Computed values

* 2H-WTe2, at a pressure of 3 GPa: DD-RSH-CAM strong-absorption onset (α = 10 μm⁻¹) 1.694 eV, power reflection coefficient at 589 nm 42.60 %, index of refraction at 589 nm 4.458, imaginary refractive index (589 nm) 1.130, index of refraction at 193 nm 1.587, imaginary refractive index (193 nm) 2.497
* MnSO4 in C2/c, monoclinic: HSE06 (remark: not the ground state) strong-absorption onset (α = 10 μm⁻¹) 7.918 eV, power reflection coefficient at 589 nm 5.429 %, index of refraction at 589 nm 1.608, imaginary refractive index (589 nm) 0.000, index of refraction at 193 nm 1.760, imaginary refractive index (193 nm) 0.001
* Föppl-structure LiO, -1.5% uniaxial strain parallel to [1-100]: TASK strong-absorption onset (α = 10 μm⁻¹) 5.805 eV, power reflection coefficient at 589 nm 5.390 %, index of refraction at 589 nm 1.605, imaginary refractive index (589 nm) 0.000, index of refraction at 193 nm 1.849, imaginary refractive index (193 nm) 0.577
* BaPb2Te3 in P-3m1, trigonal, (0001) plane strained biaxially by -1%: GW (G0W0@HSE06) strong-absorption onset (α = 10 μm⁻¹) 2.536 eV, power reflection coefficient at 589 nm 37.05 %, index of refraction at 589 nm 4.111, imaginary refractive index (589 nm) 0.025, index of refraction at 193 nm 0.850, imaginary refractive index (193 nm) 1.361
* GaAl4P4As in R3m, +2.4% shear strain between [0001] and [11-20]: PBEsol strong-absorption onset (α = 10 μm⁻¹) 2.928 eV, power reflection coefficient at 589 nm 31.44 %, index of refraction at 589 nm 3.552, imaginary refractive index (589 nm) 0.045, index of refraction at 193 nm 1.212, imaginary refractive index (193 nm) 2.777
* AgInTe2 in Pca21, orthorhombic: B1WC strong-absorption onset (α = 10 μm⁻¹) 1.763 eV, power reflection coefficient at 589 nm 33.30 %, index of refraction at 589 nm 3.407, imaginary refractive index (589 nm) 1.005, index of refraction at 193 nm 1.732, imaginary refractive index (193 nm) 2.106 [experimental value: AgInTe2 (chalcopyrite, I-42d): refractive index = 3.4]
* BaAg2SnSe3Te in P1, triclinic, (001) plane strained biaxially by -3%: PBEsol strong-absorption onset (α = 10 μm⁻¹) 1.535 eV, power reflection coefficient at 589 nm 39.17 %, index of refraction at 589 nm 3.928, imaginary refractive index (589 nm) 1.242, index of refraction at 193 nm 1.466, imaginary refractive index (193 nm) 2.013
* AgAl3In2Se8 in P-4, tetragonal: GW (G0W0@HSE06) strong-absorption onset (α = 10 μm⁻¹) 3.817 eV, power reflection coefficient at 589 nm 18.50 %, index of refraction at 589 nm 2.510, imaginary refractive index (589 nm) 0.000, index of refraction at 193 nm 2.587, imaginary refractive index (193 nm) 1.572
* NaBrF2 in R-3m, rhombohedral: DD-RSH-CAM strong-absorption onset (α = 10 μm⁻¹) 9.432 eV, power reflection coefficient at 589 nm 3.795 %, index of refraction at 589 nm 1.484, imaginary refractive index (589 nm) 0.000, index of refraction at 193 nm 1.605, imaginary refractive index (193 nm) 0.001
* Zn3HgSe2Te2 in Amm2, orthorhombic: HSE06 strong-absorption onset (α = 10 μm⁻¹) 2.780 eV, power reflection coefficient at 589 nm 23.25 %, index of refraction at 589 nm 2.844, imaginary refractive index (589 nm) 0.218, index of refraction at 193 nm 1.997, imaginary refractive index (193 nm) 2.216
* Ta2VO6 in P42/mnm, +3% biaxial strain in the (001) plane: SCAN (remark: not the ground state) strong-absorption onset (α = 10 μm⁻¹) 1.470 eV, power reflection coefficient at 589 nm 20.50 %, index of refraction at 589 nm 2.244, imaginary refractive index (589 nm) 0.876, index of refraction at 193 nm 2.177, imaginary refractive index (193 nm) 1.273
* BaNbSbO6 in P312, trigonal: PBEsol strong-absorption onset (α = 10 μm⁻¹) 3.706 eV, power reflection coefficient at 589 nm 13.45 %, index of refraction at 589 nm 2.158, imaginary refractive index (589 nm) 0.000, index of refraction at 193 nm 1.882, imaginary refractive index (193 nm) 0.593
* SiC in P3m1: HSE06 strong-absorption onset (α = 10 μm⁻¹) 5.714 eV, power reflection coefficient at 589 nm 18.41 %, index of refraction at 589 nm 2.503, imaginary refractive index (589 nm) 0.000, index of refraction at 193 nm 3.616, imaginary refractive index (193 nm) 0.526 [experimental value: SiC (moissanite): refractive index = 2.65 (single crystal, synthetic gemstone)]
* double perovskite Sr2AlTaO6 in Fm-3m, +2% uniaxial strain along [110], other dimensions held: r2SCAN strong-absorption onset (α = 10 μm⁻¹) 4.821 eV, power reflection coefficient at 589 nm 12.64 %, index of refraction at 589 nm 2.104, imaginary refractive index (589 nm) 0.000, index of refraction at 193 nm 1.641, imaginary refractive index (193 nm) 0.759
* CaWO4 in I41/a, tetragonal: evGW@r2SCAN strong-absorption onset (α = 10 μm⁻¹) 7.475 eV, power reflection coefficient at 589 nm 9.623 %, index of refraction at 589 nm 1.899, imaginary refractive index (589 nm) 0.000, index of refraction at 193 nm 2.266, imaginary refractive index (193 nm) 0.000 [experimental value: refractive index = 1.92 (tetragonal, anisotropic)]
* SrCa4MgO6 in C2/m, monoclinic: r2SCAN strong-absorption onset (α = 10 μm⁻¹) 4.886 eV, power reflection coefficient at 589 nm 9.777 %, index of refraction at 589 nm 1.910, imaginary refractive index (589 nm) 0.000, index of refraction at 193 nm 2.185, imaginary refractive index (193 nm) 0.634
* Pb3Te2Br2 in C2/m, -0.75% biaxial strain in the (001) plane: PBEsol strong-absorption onset (α = 10 μm⁻¹) 1.702 eV, power reflection coefficient at 589 nm 49.11 %, index of refraction at 589 nm 4.972, imaginary refractive index (589 nm) 1.848, index of refraction at 193 nm 1.120, imaginary refractive index (193 nm) 1.179
* LuScTa2N4O2 in Fmm2, orthorhombic: r2SCAN+rVV10 strong-absorption onset (α = 10 μm⁻¹) 2.337 eV, power reflection coefficient at 589 nm 31.00 %, index of refraction at 589 nm 3.496, imaginary refractive index (589 nm) 0.229, index of refraction at 193 nm 1.891, imaginary refractive index (193 nm) 1.624
* tetragonal YNbO4 in I41/a, tetragonal: LC-ωPBE strong-absorption onset (α = 10 μm⁻¹) 11.39 eV, power reflection coefficient at 589 nm 7.878 %, index of refraction at 589 nm 1.780, imaginary refractive index (589 nm) 0.000, index of refraction at 193 nm 1.883, imaginary refractive index (193 nm) 0.000
* Rb2LaYO4 in P2/m: PBEsol strong-absorption onset (α = 10 μm⁻¹) 4.171 eV, power reflection coefficient at 589 nm 12.20 %, index of refraction at 589 nm 2.074, imaginary refractive index (589 nm) 0.000, index of refraction at 193 nm 2.084, imaginary refractive index (193 nm) 0.910
* Cd5MgSTe5 in Pmm2, orthorhombic: GW (G0W0@HSE06) strong-absorption onset (α = 10 μm⁻¹) 3.222 eV, power reflection coefficient at 589 nm 21.66 %, index of refraction at 589 nm 2.741, imaginary refractive index (589 nm) 0.021, index of refraction at 193 nm 1.911, imaginary refractive index (193 nm) 2.029
* Ga2SSe2 in I41md, at 2 GPa: PBEsol strong-absorption onset (α = 10 μm⁻¹) 2.992 eV, power reflection coefficient at 589 nm 25.10 %, index of refraction at 589 nm 3.004, imaginary refractive index (589 nm) 0.105, index of refraction at 193 nm 1.841, imaginary refractive index (193 nm) 2.388
* SrPbMgH6 in P3m1, trigonal, [0001]–[1-100] shear strain: +2.4%: r2SCAN strong-absorption onset (α = 10 μm⁻¹) 3.219 eV, power reflection coefficient at 589 nm 22.45 %, index of refraction at 589 nm 2.801, imaginary refractive index (589 nm) 0.000, index of refraction at 193 nm 1.466, imaginary refractive index (193 nm) 1.540
* ordered Cd0.5Zn0.5Te in P-4m2, tetragonal, ε = +3% along [110], all other strain components zero: PBEsol strong-absorption onset (α = 10 μm⁻¹) 2.095 eV, power reflection coefficient at 589 nm 33.94 %, index of refraction at 589 nm 3.725, imaginary refractive index (589 nm) 0.479, index of refraction at 193 nm 1.157, imaginary refractive index (193 nm) 2.216